Simulation summary

rev-vdW-DF2 run on Ti2Pt (I4/mmm), (100) surface, 6.3 Å film (remark: doubtful: it includes the strain energy of another functional's geometry) finished: surface energy per unit area = 2.40 J m⁻²